When Si at an interstitial site (Si_i) in c-BN is calculated with r2SCAN, the shortest Si–N separation, defect charge +4 is 1.63 Å.
When Si on the N site (Si_N) in Al7N8Sc (space group #8) (ordered alloy, Wyckoff position 2a, coordinated by 4 Al at an average distance of 1.94 Å) is calculated with HSE06, the shortest Si–N separation, defect charge +5 is 1.76 Å, the Si dopant offset from the lattice site at q = +5 is 1.52 Å, the shortest Si–Al separation, defect charge +1 is 2.34 Å, the Si dopant offset from the lattice site at q = +1 is 0.19 Å, the shortest Si–Al separation, defect charge 0 is 2.28 Å and the Si dopant offset from the lattice site at q = 0 is 0.12 Å.
When Si on the N site (Si_N) in wurtzite AlN (space group #186) is calculated with DD-RSH-CAM, the shortest Si–N separation, defect charge +5 is 1.77 Å, the Si dopant offset from the lattice site at q = +5 is 1.54 Å, the shortest Si–N separation, defect charge +2 is 1.89 Å, the Si dopant offset from the lattice site at q = +2 is 0.57 Å, the shortest Si–Al separation, defect charge +1 is 2.26 Å and the Si dopant offset from the lattice site at q = +1 is 0.16 Å.